DFT results

[optB88-vdW] Ca2Pt3PdSi4 (C222), neutral Pd-on-Pt antisite (4-fold site), 30-atom cell: density of states within about 0.4 eV of the Fermi energy = 0.427 states/eV per atom
[r²SCAN] Ca6 Se8 Zr1 (No. 139), iodine incorporated on the selenium sublattice (6-fold site), 1/16 substitution: calculated widest band gap in the vicinity of the Fermi level = 2.131 eV, calculated energy separation between the highest filled and lowest empty states = 0.000 eV
[r²SCAN] Ca1 H1 Sb1 Zn1 (No. 160), sulfur incorporated on the antimony sublattice, 1/8 substitution: ΔE_sub = -0.19 eV
[BEEF-vdW] Au1 Ge1 La2 (No. 123) (remark: doubtful: it includes the strain energy of another functional's geometry): formation enthalpy = -0.76 eV per atom